Relaxed structures from a DFT study of Y on Al's site next to a vacancy of N in AlN (P63mc)

They can include metastable forms, forms that only their symmetry keeps from distorting, and reference structures, such as a clean host or a free molecule. Many lattices were held, and may come from another functional. Learned potentials proposed many of the starting structures, and made any amorphous part.

A supercell with the defect (79 Al, 79 N and 1 Y atoms, charge +2, net moment 1 μB), relaxed in HSE06:
159
Lattice="-12.4285 0 0 6.2142 -5.3817 9.9579 -1.5536 13.4542 0" pbc="T T T"
Al -6.211 1.785 0.003
Al -3.111 1.788 0.004
Al -6.202 7.173 0.001
Al -3.12 7.174 0
Al -7.76 9.878 0.016
Al -4.662 9.867 0.011
Al -1.56 9.875 0.008
Al -9.315 12.543 0.004
Al -3.117 12.545 0.003
Al -6.211 12.556 0.011
N -9.174 7.252 1.832
N -0.146 7.252 1.832
N -10.874 -0.913 1.897
N -7.759 -0.922 1.912
N -4.656 -0.888 1.921
N -1.567 -0.914 1.911
N -9.314 1.736 1.883
N -0.006 1.737 1.885
N -6.217 1.793 1.914
N -3.105 1.797 1.915
N -7.802 4.49 1.893
N -4.661 4.487 1.898
N -1.519 4.492 1.893
N -6.185 7.173 1.895
N -3.136 7.175 1.895
N -10.876 9.852 1.895
N -7.75 9.889 1.916
N -4.663 9.87 1.914
N -1.568 9.883 1.901
Y -10.875 6.043 2.293
Al -7.742 0.848 2.491
Al -10.874 0.855 2.495
Al -4.659 0.893 2.509
Al -1.582 0.852 2.491
Al -6.195 3.584 2.489
Al -3.126 3.587 2.49
Al -7.714 6.308 2.496
Al -4.66 6.282 2.498
Al -1.607 6.31 2.497
Al -9.302 8.995 2.489
Al -6.209 8.967 2.488
Al -3.109 8.972 2.486
Al -0.022 8.995 2.491
Al -10.877 11.642 2.486
Al -7.751 11.662 2.512
Al -4.671 11.652 2.509
Al -1.559 11.656 2.49
Al -9.141 3.411 2.562
Al -0.181 3.412 2.563
N -9.324 -1.805 4.385
N -6.204 -1.79 4.436
N -3.118 -1.792 4.434
N 0.002 -1.8 4.388
N -7.773 0.897 4.388
N -4.66 0.892 4.431
N -1.55 0.898 4.389
N 1.554 0.887 4.388
N -9.329 3.579 4.389
N -6.222 3.591 4.383
N -3.099 3.591 4.384
N 0.007 3.579 4.39
N -7.77 6.277 4.386
N -4.659 6.275 4.392
N -1.552 6.277 4.386
N -9.325 8.96 4.387
N -6.215 8.958 4.388
N -3.103 8.962 4.387
N -0.001 8.962 4.39
N 1.552 6.251 4.488
Al -7.784 -0.904 4.968
Al -4.66 -0.896 5.02
Al -1.539 -0.903 4.969
Al 1.554 -0.915 4.979
Al -9.33 1.765 5.001
Al -6.224 1.8 4.977
Al -3.097 1.801 4.979
Al 0.008 1.765 5.002
Al -7.761 4.5 4.993
Al -4.66 4.489 4.976
Al -1.561 4.502 4.994
Al 1.552 4.47 5.048
Al -9.322 7.174 5.001
Al -6.211 7.17 4.985
Al -3.108 7.174 4.985
Al -0.003 7.178 5.004
Al -7.769 9.843 4.968
Al -4.658 9.842 4.967
Al -1.553 9.859 4.981
Al 1.551 9.855 4.98
N -6.22 -3.62 6.868
N -3.1 -3.622 6.867
N 0.001 -3.593 6.884
N 3.106 -3.593 6.884
N -7.793 -0.896 6.863
N -1.529 -0.896 6.864
N 1.554 -0.899 6.879
N -6.228 1.806 6.883
N -3.093 1.807 6.884
N 0.005 1.794 6.881
N 3.102 1.794 6.88
N -7.781 4.486 6.876
N -4.66 4.483 6.868
N -1.539 4.487 6.878
N 1.552 4.462 6.914
N -9.32 7.168 6.895
N -6.215 7.162 6.881
N -3.102 7.162 6.881
N -0.006 7.177 6.898
N -4.66 -0.894 7.055
Al -6.301 -1.851 7.404
Al -3.021 -1.852 7.404
Al -4.66 0.989 7.443
Al 0.016 -1.804 7.47
Al 3.091 -1.804 7.47
Al -7.784 0.893 7.456
Al -1.538 0.893 7.457
Al 1.554 0.89 7.474
Al -6.222 3.614 7.457
Al -3.098 3.615 7.46
Al -0.003 3.581 7.496
Al 3.109 3.582 7.494
Al -7.772 6.279 7.479
Al -4.658 6.276 7.47
Al -1.548 6.28 7.483
Al 1.549 6.275 7.472
Al -6.215 8.948 7.46
Al -3.092 8.946 7.469
Al 3.093 8.95 7.475
Al -0.001 8.965 7.48
N -6.249 -1.826 9.331
N -3.072 -1.827 9.331
Al -4.661 -0.934 9.276
N -1.537 0.885 9.346
N 4.644 0.886 9.345
N -6.218 3.612 9.344
N -3.101 3.613 9.349
N -4.661 -4.491 9.362
N -1.547 -4.497 9.373
N 1.554 -4.485 9.382
N 4.653 -4.493 9.376
N 0 -1.8 9.376
N 3.107 -1.798 9.376
N -4.661 0.909 9.432
N 1.553 0.89 9.364
N -0.004 3.583 9.387
N 3.108 3.584 9.383
N -7.772 6.28 9.374
N -4.658 6.279 9.37
N -1.548 6.28 9.379
N 1.548 6.273 9.375
Al -6.218 -3.619 9.937
Al -3.104 -3.62 9.935
Al -1.547 -0.896 9.937
Al 4.654 -0.895 9.937
Al -6.283 1.841 9.917
Al -3.038 1.841 9.917
Al 1.553 -0.898 9.951
Al -4.661 4.488 9.954
Al -6.215 7.163 9.954
